Simulation summary

- C23H12F3NO6S4 (space group P-1, No. 2): MS-B86bl (remark: doubtful: it includes the strain energy of another functional's geometry) E_form -0.27 eV per atom